[r2SCAN+rVV10] monoclinic C12H10N4O6 [#15]: electron mass (at 13° from the normal to the bc plane) = 3.4 m_e, electron mass (along b) = 10 m_e, electron mass (at 13° from c) = 11 m_e